We ran r2SCAN meta-GGA on monoclinic Rb2KPb2F7 [C2/m] and found that its Pb 6p orbital occupancy per atom is 0.8, its centre of gravity of the occupied Pb 6p states with respect to the top of the valence band is -3.61 eV, its F 2p orbital occupancy per atom is 5.7 and its centre of gravity of the occupied F 2p states with respect to the top of the valence band is -2.92 eV. We ran r2SCAN+rVV10 on monoclinic C3H6BiN9O [P2_1/c] and found that its Bi 6s orbital occupancy per atom is 1.9, its centre of gravity of the occupied Bi 6s states with respect to the top of the valence band is -9.08 eV, its Bi 6p orbital occupancy per atom is 1.5, its centre of gravity of the occupied Bi 6p states with respect to the top of the valence band is -5.35 eV, its C 2p orbital occupancy per atom is 2.8 and its centre of gravity of the occupied C 2p states with respect to the top of the valence band is -5.13 eV.